{"formula": "nickel monosilicide (NiSi)", "sg": "Pnma", "case": "Cl randomly substituted for Si, 3.1 per 100 lattice sites, or 6% of the Si sites", "xc": "r2SCAN on PBEsol geometries", "density of states at the Fermi level [states/(eV atom)]": 0.30}
{"formula": "hafnium nitride (HfN)", "sg": "Fm3̄m", "case": "unsupported 1.69-nm-thick nanosheet with (111) faces, made, 13 atomic layers, both faces Hf-terminated", "xc": "RPBE on rescaled r2SCAN geometries", "remark": "functionals differ widely on its moments; another spin state competes", "density of states at the Fermi level [states/(eV atom)]": 0.382}
{"formula": "molybdenum (Mo)", "sg": "Im3̄m", "case": "I randomly substituted for Mo, 6.0 per 100 lattice sites", "xc": "r2SCAN on PBEsol geometries", "density of states at the Fermi level [states/(eV atom)]": 0.59}
{"formula": "hafnium disilicide (HfSi₂)", "sg": "Cmcm", "case": "freestanding 1.3-nm-diameter nanowire oriented along the [100] direction, 30 atoms per repeat, as Hf10Si20", "xc": "PBEsol on rescaled r2SCAN geometries", "remark": "partly reconstructed from the ideal cut", "density of states at the Fermi level [states/(eV atom)]": 0.514}
{"formula": "Al₃Ir", "sg": "P6₃/mmc", "case": "unsupported 1.94-nm-thick nanosheet with (101̄0) faces, made, 16 atomic layers, both faces Al-terminated", "xc": "r2SCAN", "remark": "partly reconstructed from the ideal cut", "density of states at the Fermi level [states/(eV atom)]": 0.175}
{"formula": "iridium (Ir)", "sg": "Fm3̄m", "case": "Ti randomly substituted for Ir, 12.0 per 100 lattice sites", "xc": "r2SCAN on PBEsol geometries", "density of states at the Fermi level [states/(eV atom)]": 0.78}
{"formula": "amorphous phase of Ir₃₅Ta₆₅", "case": "melt-quenched", "xc": "r2SCAN on PBEsol geometries", "remark": "not fully relaxed; a learned potential made the glass", "density of states at the Fermi level [states/(eV atom)]": 0.70}
{"formula": "amorphous Ta72N18O10", "case": "melt-quenched", "xc": "r2SCAN on PBEsol geometries", "remark": "a learned potential made the glass", "density of states at the Fermi level [states/(eV atom)]": 0.50}
{"formula": "IrSi", "sg": "Pnma", "case": "free-standing 1.26 nm thick (001) film, 16 atomic layers, both faces Si-terminated and cut 0.89 Å above the next Ir layer", "xc": "PBEsol on rescaled r2SCAN geometries", "density of states at the Fermi level [states/(eV atom)]": 0.452}
{"formula": "Rh", "sg": "Fm-3m", "case": "randomly placed Hf atoms on Rh sites, 2.9 per 100 lattice sites", "xc": "r2SCAN on PBEsol geometries", "density of states at the Fermi level [states/(eV atom)]": 1.1}
{"formula": "Ni₂Al₃", "sg": "P3̄m1", "case": "freestanding 0.66-nm-diameter nanowire oriented along the [21̄1̄0] direction, 10 atoms per repeat, as Al6Ni4", "xc": "RPBE on rescaled r2SCAN geometries", "density of states at the Fermi level [states/(eV atom)]": 0.781}
{"formula": "Cu", "sg": "Fm-3m", "case": "randomly placed W atoms on Cu sites, 2.9 per 100 lattice sites", "xc": "PBEsol", "density of states at the Fermi level [states/(eV atom)]": 0.35}